Task: estimate the r2SCAN+rVV10 result for a top Zn atom (originally bonded to 5 F) carrying 1 NMe3 on ZnF2(110) (1.65 nm² cell).
Answer: Bader charge of the Zn atom 1.46 e, combined Bader charge of the ligands 0.19 e, displacement of the Zn atom away from the surface 0.35 Å, length of the shortest bond between Zn and a surface atom 2.06 Å and N_b(Zn–surface), remaining 5

Task: estimate the r2SCAN+rVV10 result for a Zn_Pb center in rock-salt PbSe.
Answer: zinc Bader net charge at a total defect charge of 0 0.84 e

Task: estimate the r2SCAN meta-GGA result for a Zn_Ba center in rhombohedral BaTiO3 in R3m, No. 160.
Answer: zinc Bader net charge at a total defect charge of +4 1.43 e, zinc Bader net charge at a total defect charge of +2 1.37 e and zinc Bader net charge at a total defect charge of 0 1.33 e